compound, space group, system, theory, remark, result
cubic perovskite rubidium magnesium fluoride, -, -, r2SCAN shifted to the HSE06 gap, -, onset of direct absorption at 10 per μm 10.27 eV; direct absorption at 589 nm 0.00 per μm; efficiency of an ideal solar cell 0.5 μm thick by direct absorption 0.0 %
Mg1 Ti2, I4/mmm, -, r2SCAN, -, plasma frequency 2.80 eV; rms Fermi velocity 3.26 ×10⁵ m/s; resistivity times mean free path 26.2 ×10⁻¹⁶ Ω m²; lowest plasma frequency 2.09 eV; highest plasma frequency 3.10 eV; resistivity times mean free path along best axis 20.2 ×10⁻¹⁶ Ω m²
K2NpPu2S6, C2/m, -, r2SCAN+rVV10, -, volume 28.8 Å³ per atom
Hf1 Ni9 Zn2, P4/mmm, -, r2SCAN, -, "electrons per atom (filled shells, Hf 5d) 3.3; band centre from the Fermi level (filled shells, Hf 5d) -3.13 eV; electrons per atom (filled shells, Ni 3d) 8.9; band centre from the Fermi level (filled shells, Ni 3d) -1.89 eV; electrons per atom (filled shells, Zn 3d) 10; band centre from the Fermi level (filled shells, Zn 3d) -7.17 eV"
Ca5 Cl12 Mn1, C2/m, -, r2SCAN+U+rVV10, -, site moments (Mn) 4.53 μB
C9H11O3N, P1, -, r2SCAN+SOC, -, valence spin splitting 0.00 meV; conduction spin splitting 0.00 meV
B2 Eu3 F3 O6, C2/c, -, r2SCAN shifted to the HSE06 gap, -, refractive index at 589 nm (at 10° from a) 1.95; refractive index at 589 nm (along b) 1.97; refractive index at 589 nm (nearly perpendicular to the ab plane) 2.30
Na1 O8 Sb5, P-1, -, r2SCAN shifted to the HSE06 gap, -, refractive index at 589 nm (at 49° from b) 2.10; refractive index at 589 nm (nearly perpendicular to the bc plane) 2.18; refractive index at 589 nm (at 34° from c) 2.21
Fe1 Na2 O4 Pd1, P2/m, -, r2SCAN+U, -, net moment 0.00 μB per atom
Mo2 Rh1 Ta6, C2/m, -, r2SCAN, -, shear modulus 109 GPa; Young's modulus 284 GPa; Poisson ratio 0.30; density 15.1 g/cm³; hydrostatic bulk modulus 235 GPa; universal anisotropy index 0.04
Ag4 Au4 Sb1, I4/mmm, 121Sb Mössbauer spectroscopy, r2SCAN, -, isomer shift against InSb (Sb) -1.92 mm/s; quadrupole coupling (Sb) 5.89 mm/s; field gradient Vzz (Sb) -13.4 ×10²¹ V/m²; field gradient's asymmetry (Sb) 0.00
Al1 Ge1 Y1, P-6m2, -, r2SCAN, -, states at the Fermi level 0.16 per eV per atom
Ba2 Bi4 In2 Sn1, C2/m, -, r2SCAN+rVV10, -, mean interband ε2 from 800 to 2500 nm 21
Ag1 Cu3 Sn4 Sr2, P-4m2, -, r2SCAN, -, volume 22.9 Å³ per atom
Br6 Cs1 In1 Na2, R3, -, r2SCAN+rVV10, -, distance to the next valence band 0.00 eV
Ti8CuSb2, C2/m, -, r2SCAN, -, states at the Fermi level per eV per atom of its element (Ti 3d) 0.90; states at the Fermi level per eV per atom of its element (Cu 3d) 0.068; states at the Fermi level per eV per atom of its element (Sb 5s) 0.012; states at the Fermi level per eV per atom of its element (Sb 5p) 0.087
Cs1 Pm1 Se4 Ti1, P21/m, -, r2SCAN+rVV10, -, electron density of states mass 3.6 m_e; effective density of conduction states at 300 K 1.7e+20 per cm³; distance to the next conduction band 0.05 eV; hole mass 1.0 m_e; hole density of states mass 2.3 m_e; effective density of valence states at 300 K 8.9e+19 per cm³
AgBiSCl2, Cmcm, -, r2SCAN, -, bulk modulus 42 GPa
Cu5 Nb1 Pt6, Cmmm, -, r2SCAN, -, nearest neighbours (Pt–Cu) 2.65 Å; nearest neighbours (Nb–Pt) 2.66 Å
F6 Ni1 Sn2, P-3, -, HSE06, -, sizes of the largest moments within atomic spheres (Ni) 1.76 μB
ordered Cs1.5Li0.5PuSe3, C2/m, -, r2SCAN+rVV10, -, net moment 0.67 μB per atom
Hf1 In2 O5, Pnma, -, r2SCAN shifted to the HSE06 gap, -, refractive index at long wavelengths 2.05; electronic permittivity 4.19; refractive index at 589 nm 2.10; birefringence at long wavelengths 0.063; birefringence at 589 nm 0.058; Abbe number 25
Au2 S3 Sn1, Cmc21, -, r2SCAN+rVV10, -, mean Bader basin volume (Au) 26.6 Å³; mean Bader basin volume (Sn) 18.3 Å³; mean Bader basin volume (S) 25.9 Å³
O12 Pb2 V5, P2/c, -, r2SCAN+U, -, mean electron mass 9.30 electron masses
Cu1 Ga1 La1, P-6m2, -, r2SCAN, -, unscreened plasma energy of free electrons 3.06 eV; lowest plasmon 12.66 eV; plasmonic quality −ε1/ε2 at 633 nm 0.33; sunlight absorbed by an opaque piece 44 %; daylight through a 10 nm film 32 %; width of hyperbolic range 0.00 eV
Mn2 Na2 O7 Si2, P21/c, -, r2SCAN+U, -, energy above hull 3 meV/atom; density 3.23 g/cm³
Ac3 Cs3 O8 Pu1, R-3m, -, r2SCAN+U, -, "electrons per atom (filled shells, Pu 6d) 1.4; band centre from the valence band top (filled shells, Pu 6d) -2.77 eV; electrons per atom (filled shells, Pu 5f) 4.8; band centre from the valence band top (filled shells, Pu 5f) -1.28 eV; electrons per atom (filled shells, O 2p) 4.8; band centre from the valence band top (filled shells, O 2p) -2.08 eV"
Al1 Hf1 Ir1 Ru1, F-43m, -, r2SCAN, -, nearest neighbours (Hf–Ir) 2.71 Å; nearest neighbours (Hf–Ru) 2.71 Å; nearest neighbours (Ru–Al) 2.71 Å
K6CuSi2O8, P-1, -, r2SCAN shifted to the HSE06 gap, -, onset of direct absorption at 1 per μm 3.81 eV; calculated onset above band gap 0.01 eV; onset of direct absorption at 10 per μm 3.81 eV; direct absorption at 589 nm 0.00 per μm; efficiency of an ideal solar cell 0.5 μm thick by direct absorption 0.1 %
Cu2 Si1 Sr1, Pmmn, -, r2SCAN, "metallic, and in good metals electrons carry most of the heat", bulk over shear modulus 2.01; longitudinal sound speed 4.59 km/s; transverse sound speed 2.51 km/s; mean sound speed 2.80 km/s; Debye temperature 310 K; minimum lattice thermal conductivity 0.74 W/(m K)
Pd1 Rh3 Sc4, P4/mmm, -, r2SCAN, -, volume 16.9 Å³ per atom
Na3 S6 U1 Y2, C2/m, -, r2SCAN shifted to the HSE06 gap, -, calculated onset above band gap 0.01 eV; onset of direct absorption at 10 per μm 1.59 eV; direct absorption at 589 nm 4.7 per μm; efficiency of an ideal solar cell 0.5 μm thick by direct absorption 32.2 %